In2AlBZrO6 (R3m)
functional: GW (G0W0@PBE)
calculated min. direct gap: 3.505 eV

ordered Hf0.75Zr0.25N (C2/m, no. 12), +2% uniaxial strain along [001]
functional: DFT (PBEsol)
longest Hf bond length in the first coordination shell: 2.263 Å
average transverse strain: -0.558 %

CdZn3S3Te (P3m1, no. 156)
functional: PET-OMAD-S (machine-learned potential)
remark: without LO-TO splitting
highest-frequency Γ mode without LO–TO splitting: 331 cm⁻¹

PtSn4 (Ccce, no. 68)
functional: rev-vdW-DF2
enthalpy of formation: -0.2 eV per atom